* Cs2SnH5F (space group I4mm): DFT-LDA formation energy from the elements -0.66 eV per atom
* Ba2CaRuS6 (space group I4/m): DFT (PBEsol) formation energy from the elements -1.24 eV per atom
* VWMoSe6 (space group P3m1): DFT (r2SCAN) (remark: doubtful: it includes the strain energy of another functional's geometry) formation energy from the elements -0.73 eV per atom
* NaCdCO3F (space group P-6m2): BLYP formation energy from the elements -1.73 eV per atom
* CdHg2S2Se (space group Cmc21): PET-OMat-S (machine-learned potential) formation energy from the elements -0.30 eV per atom
* Ta2NbW5 (space group Cmmm): r2SCAN+SOC formation energy from the elements -0.08 eV per atom
* Bi3S3O2 (space group I4/mmm): rev-vdW-DF2 formation energy from the elements -0.88 eV per atom
* RuVCoGa (space group F-43m): hybrid DFT (HSE06) formation energy from the elements -0.50 eV per atom
* La4Al3 (space group R-3): hybrid DFT (HSE06) formation energy from the elements -0.34 eV per atom
* CrVCo4Al2 (space group R-3m): DFT (PBEsol) formation energy from the elements -0.34 eV per atom
* Pt3Cu3Ga2 (space group Pmmm): DFT (r2SCAN) formation energy from the elements -0.42 eV per atom
* AgGaSeSO8 (space group C2/m), ordering with C2/m symmetry, 100% of pairs unlike: DFT (r2SCAN) formation energy from the elements -1.19 eV per atom
* CoWP2 (space group P6_3/mmc): DFT (PBEsol) formation energy from the elements -0.63 eV per atom
* PdPtNi6 (space group P-6m2), ferromagnetic: DFT (PBEsol) formation energy from the elements 0.00 eV per atom
* Mg2Cu3Si (space group R-3m): rev-vdW-DF2 (remark: doubtful: it includes the strain energy of another functional's geometry) formation energy from the elements -0.21 eV per atom
* CuAu-type CuGaS2: DFT (r2SCAN) formation energy from the elements -0.71 eV per atom
* ZrScTi2Ni8Al4 (space group I4/mmm): mBEEF (remark: doubtful: it includes the strain energy of another functional's geometry) formation energy from the elements -0.69 eV per atom
* ScBi2S4 (space group R-3m): rVV10 formation energy from the elements -0.89 eV per atom
* FePd3B4 (space group Pmm2): DFT-LDA formation energy from the elements -0.11 eV per atom
* Hf7SiC2N2 (space group Pmm2): DFT (r2SCAN) formation energy from the elements -0.82 eV per atom
* Hf2Sn3Te10 (space group C2/m): MS-PBEl (remark: doubtful: it includes the strain energy of another functional's geometry) formation energy from the elements -0.36 eV per atom
* Ti2PtSe6 (space group C2/m): rVV10 formation energy from the elements -0.79 eV per atom
* CeLi2In (space group P4/mmm): PET-OMat-S (machine-learned potential) (remark: doubtful: it relaxed to a cell whose proportions differ from the given one's by over 8%) formation energy from the elements -0.04 eV per atom
* Zn2HfGeO6 (space group R3): SevenNet-0 (machine-learned potential) formation energy from the elements -2.09 eV per atom
* PuI3 (space group P6_3/m): DFT (PBEsol) formation energy from the elements -1.32 eV per atom [lab value: PuI3 (Cmcm): formation enthalpy -133 kcal/mol (298 K)]
* Ir8Ga (space group I4/mmm): DFT (r2SCAN) formation energy from the elements 0.00 eV per atom
* Ni2AgIn4 (space group R-3m): DFT (PBEsol) formation energy from the elements -0.06 eV per atom
* Tl3WO3F3 (space group R3): DFT (r2SCAN) (remark: doubtful: it relaxed to a cell whose proportions differ from the given one's by over 8%) formation energy from the elements -2.09 eV per atom
* MgCoCu2B (space group P4/mmm): hybrid DFT (HSE06) formation energy from the elements 0.15 eV per atom
* Ba2In2P2O (space group I4/mmm): DFT (r2SCAN) formation energy from the elements -0.98 eV per atom
* Y6MoO12 (space group R-3): DFT-LDA (remark: doubtful: it includes the strain energy of another functional's geometry) formation energy from the elements -3.68 eV per atom
* Ag2YAsO4 (space group P2/m): SCAN+rVV10 (remark: doubtful: it includes the strain energy of another functional's geometry) formation energy from the elements -1.49 eV per atom